antiperovskite Sc3InC (space group Pm-3m) by DFT (PBE) => Hill shear modulus 82.06 GPa, E_VRH 192.5 GPa, elastic constant C11 212.3 GPa, elastic constant C12 41.11 GPa, elastic constant C44 79.76 GPa, VRH Poisson's ratio 0.173
Cd₃SeTe₂ (space group Imm2), -0.75% biaxial strain parallel to (010) by DFT (r2SCAN) => largest Se–ligand distance in the first coordination shell 2.684 angstrom, lattice strain perpendicular to the (010) planes 0.720 %
NbSSe (space group P3m1), +0.8% biaxial strain in the (0001) plane by DFT (PBEsol) (remark: doubtful) => average DOS within approximately ±0.4 eV of the Fermi level 0.696 states/eV per atom
WP (space group P63/mmc), at 2.5 GPa, started as wurtzite by DFT (PBEsol) => density 10.33 g/cc, mean NN distance 2.334 angstrom, min. NN distance for W 2.334 angstrom; vs measured: WP (MnP-type, Pnma) at ambient pressure: density = 12.3 g/cm³
ordered In₀.₅Ga₀.₅P₀.₅Sb₀.₅ (space group P3m1), +1.6% biaxial strain parallel to (0001) by PBE+D2 => calculated band gap 0.00 eV
MgSnO₃ (magnesium tin oxide) (space group C2/m) by DFT (PBE) (remark: doubtful: it includes the strain energy of another functional's geometry) => enthalpy of formation -1.86 eV per atom
Na2ReCl6 (space group Fm-3m) by PBE0@PBE => total magnetic moment per atom 0.33 Bohr magnetons per atom
tetragonal PbTiO₃ (space group P4mm) by AM05 (remark: doubtful: it includes the strain energy of another functional's geometry) => enthalpy of formation -2.30 eV per atom; vs measured: formation enthalpy = -286.5 kcal/mol (distorted CaTiO3 type, 298 K)
SnGeSi₁₀ (space group Cm), -3% biaxial strain parallel to (100) by GLLB-SC => orientationally averaged effective hole mass (harmonic average) 0.229 m0
Cu₄SiCO₆ (space group C2), under 4 GPa pressure by DFT (r2SCAN) => calculated band gap 1.68 eV
ZrW₃O₈ (zirconium tungsten oxide) (space group P-4m2) by revPBE (remark: doubtful) => average DOS within approximately ±0.4 eV of the Fermi level 0.408 states/eV per atom
V₂PBr (space group Amm2), under 10 GPa pressure by PET-OMat-S (machine-learned potential) => volume 14.3 Å³ per atom
intermetallic In₃Pb₂ (space group C2/m) by DFT (PBE) => average of the 12 shortest interatomic distances from the Pb site 3.465 angstrom
ordered Cd₀.₂Zn₀.₈O (space group I-4m2) by DFT (r2SCAN) => volume 12.7 Å³ per atom
intermetallic HfCo₂ (space group Fd-3m) by DFT (LDA) (remark: doubtful) => total magnetic moment per atom 0.03 Bohr magnetons per atom
Cd2V2O7 (space group C2/m) by PET-MAD-S 1.6 (machine-learned potential) => bulk modulus B 94 GPa
HfTaTe₄ (hafnium tantalum telluride), freestanding sheet by vdW-DF2 => work function 4.65 eV
Nb₂ZrCN₂ (space group I4/mmm) by PET-OMat-S (machine-learned potential) => Hill shear modulus 143.0 GPa, E_VRH 361.2 GPa, elastic constant C11 441.7 GPa, elastic constant C12 227.8 GPa, elastic constant C13 115.8 GPa, elastic constant C33 486.7 GPa
intermetallic RhSn (space group P2₁3), -0.5% [110] uniaxial strain by DFT (r2SCAN) => density 10.73 g/cc, mean NN distance 2.694 angstrom, minimum first-shell distance around Rh 2.691 angstrom, largest Rh–ligand distance in the first coordination shell 3.182 angstrom, strain averaged over the two transverse directions 0.166 %
PdNi₃GeSi₃ (space group Pm) by WC => average DOS within approximately ±0.2 eV of the Fermi level 0.297 states/eV per atom
Al₃AsS₃ (space group R3m) by DFT (PBEsol) => enthalpy of formation -0.12 eV per atom
Co2Pt2SiGe (space group Pm) by DFT (r2SCAN) => total magnetic moment per atom 0.41 Bohr magnetons per atom
MnVO₂S₂ (space group Pm), under 12 GPa pressure by DFT (PBEsol) => unit-cell edge length a 4.953 angstrom, lattice parameter b 2.884 angstrom, lattice constant c 4.868 angstrom, density 4.824 g/cc, mean NN distance 1.946 angstrom, minimum first-shell distance around O 1.764 angstrom
Co₅Al₃O₉F (space group Pm) by PBE+U => enthalpy of formation -2.18 eV per atom